Computed values

Calculations on a surface Si vacancy on Si-terminated MoSi$_{2}$(101) (C11b phase) (bulk-truncated surface, most stable termination) with r2SCAN + transition-state theory with r2SCAN vibrations (remark: this method missed its lab check on pure metals' adatoms; this ideal face wouldn't be stable in equilibrium) yield a base-10 logarithm of the defect diffusion coefficient (cm²/s) parallel to [010] at 300 °C of -10.7.